DFT results

Calculations on hydrogen interstitial (H_i) in amorphous In-Hf oxide with In:Hf = 5:1 (155-atom model no. 5) with HISS (remark: a learned potential made the glass; not checked against measurements) yield a (+1/-1) transition level below the conduction band minimum (most stable site for each charge state, hydride only for charge -1) of -0.50 eV and a depth of the thermodynamic transition level ε(+1/-1) below the CBM, using the most stable site for each charge of -0.35 eV.
With DD-RSH-CAM, we obtain for C on Te's site in trigonal Te (P3121) (remark: an unsure finite-size correction; a charge may not be stable; spin-orbit coupling matters here, and is left out; this method missed its lab check) a (-1/0) thermodynamic transition level below the conduction band edge of 0.30 eV and a (-2/-1) thermodynamic transition level below the conduction band edge of 0.18 eV.
With HISS, we obtain for interstitial O in amorphous In-Zn oxide (In:Zn = 5:1) (at a site where it rests at charge 0 as a peroxide ion, with O bonded to In at 2.19 Å, In at 2.20 Å, In at 2.64 Å, and O bonded to In at 2.13 Å, In at 2.29 Å) (remark: a learned potential made the glass; not checked against measurements, and a related check on crystals missed; a single hole may be bound too weakly; one site in one model; a lower form of another sort isn't counted) a (-2/-1) thermodynamic transition level below the conduction band edge of 1.48 eV and a (-2/-1) thermodynamic transition level above the valence band edge of 1.32 eV.
With HSE06, we obtain for an O vacancy in amorphous In2O3 (in cells of 150 atoms) (site average) (remark: a learned potential made the glass; not checked against measurements; the RPA puts such levels lower in energy; leaves out sites that trap nothing, so probably too deep for the whole film; some of its traps are shallow in r2SCAN, and may ionise in a larger cell) a (0/+2) thermodynamic transition level below the conduction band edge of -0.99 eV and an E_C − ε(+2/0) after any downhill hop in each charge state of -1.11 eV.
Calculations on hydrogen interstitial (H_i) in amorphous In-Ti oxide with In:Ti = 5:1 (sample average) with r²SCAN (remark: a learned potential made the glass; not checked against measurements; the RPA puts such levels lower in energy; single trapped electrons weren't searched, and may be lower in hybrids) yield a (+1/-1) transition level below the conduction band minimum (most stable site for each charge state, hydride only for charge -1) of -1.01 eV and a depth of the thermodynamic transition level ε(+1/-1) below the CBM, using the most stable site for each charge of -0.63 eV.
With HSE06, we obtain for one H sitting in an O vacancy of amorphous In-La oxide having In:La = 5:1 (site average) (remark: a learned potential made the glass; not checked against measurements; the RPA puts such levels lower in energy; some of its traps are shallow in r2SCAN, and may ionise in a larger cell) a (-1/+1) thermodynamic transition level below the conduction band edge of -0.80 eV and an E_C − ε(+1/-1) after any downhill hop in each charge state of -0.94 eV.
Calculations on Cl_O in a-InGaZnO₄ (site average) with DD-PBE0 (remark: a learned potential made the glass; not checked against measurements; some of its traps are shallow in r2SCAN, and may ionise in a larger cell) yield a (-1/+1) thermodynamic transition level below the conduction band edge of -0.34 eV.
Calculations on N on O's site in amorphous Ga-Zn oxide (Ga:Zn = 5:1) (at an O site originally bonded to Ga at 1.84 Å, Ga at 1.86 Å, Ga at 2.01 Å) with HSE06 (remark: a learned potential made the glass; not checked against measurements, and a related check on crystals missed; a single hole may be bound too weakly; one site in one model; may include the glass's own relaxation) yield a (-1/0) thermodynamic transition level below the conduction band edge of 1.20 eV and a (-1/0) thermodynamic transition level above the valence band edge of 2.37 eV.
Calculations on Cl-doped amorphous Ga-Zn-O (one Cl_O, Ga:Zn = 1:2) (site average) with HSE06 (remark: a learned potential made the glass; not checked against measurements; some of its traps are shallow in r2SCAN, and may ionise in a larger cell) yield a (-1/+1) thermodynamic transition level below the conduction band edge of -0.37 eV.
Calculations on the W interstitial in 2H-MoS₂ (P6₃/mmc) with HSE06 (remark: a lower state may be missing; spin-orbit coupling matters here, and is left out; less sure for a partly filled d or f shell; a charge may not be stable; this method missed its lab check) yield a (-2/-1) thermodynamic transition level below the conduction band edge of 0.01 eV.
With DD-PBE0, we obtain for self-trapped holes (a peroxide at charge +2) in amorphous In-Ga oxide (In:Ga = 1:5) (VBM-site average) (remark: a learned potential made the glass; not checked against measurements, and a related check on crystals missed) a (0/+2) thermodynamic transition level below the conduction band edge of 2.63 eV and a (0/+2) thermodynamic transition level above the valence band edge of 1.66 eV.
Calculations on O interstitial in amorphous In-Ga-Zn-O (In:Ga:Zn = 1:4:1) (site whose q = 0 relaxed structure is a peroxide, cation distances 1.92 Å (Ga) and 1.95 Å (Ga) for one O, 2.03 Å (Ga) and 2.06 Å (Zn) for the other) with HSE06 (relaxed in HSE06) (remark: a learned potential made the glass; not checked against measurements, and a related check on crystals missed; the RPA puts such levels lower in energy; one site in one model; includes a lasting rearrangement of the glass) yield a (-2/0) thermodynamic transition level below the conduction band edge of 1.23 eV.
With HSE06 (relaxed in HSE06), we obtain for one H sitting in an O vacancy of amorphous Sn-Zn oxide having Sn:Zn = 1:1 (site average) (remark: a learned potential made the glass; not checked against measurements; the RPA puts such levels lower in energy; some of its traps are shallow in r2SCAN, and may ionise in a larger cell) a (-1/+1) thermodynamic transition level below the conduction band edge of -0.48 eV and an E_C − ε(+1/-1) after any downhill hop in each charge state of -0.73 eV.
Calculations on Zr at the Li position in trigonal LiNbO₃ with HSE06 (remark: less sure for a partly filled d or f shell; the host's gap is unsure) yield a (+2/+3) thermodynamic transition level below the conduction band edge of 0.76 eV.
With HSE06, we obtain for hydrogen interstitial (H_i) in amorphous In-Si oxide with In:Si = 5:1 (155-atom model no. 4) (remark: a learned potential made the glass; not checked against measurements; the RPA puts such levels lower in energy; the trap may ionise in a larger cell) a depth of the thermodynamic transition level ε(+1/-1) below the CBM, using the most stable site for each charge of -0.65 eV.
Calculations on interstitial molecular O₂ in amorphous In-Ga-Zn-O with In:Ga:Zn of 3:1:2 (at a site beside a void where it rests at charge 0 as a triplet O₂ molecule, with O–Zn bonds of 2.27 Å and 2.13 Å) with r²SCAN (remark: a learned potential made the glass; not checked against measurements, and a related check on crystals missed; one site in one model; includes a lasting rearrangement of the glass; in a larger cell the conduction band may take its electrons) yield a (-2/-1) thermodynamic transition level below the conduction band edge of 0.02 eV.